Computed values

With r²SCAN, we obtain for the neutral C interstitial in CoCu2Al3 (P3m1) (pure-element reservoirs, 54-atom supercell) a formation energy of 1.13 eV.

With rVV10, we obtain for In5Ga3TeSe7 (Pm) a bulk modulus of 28 GPa.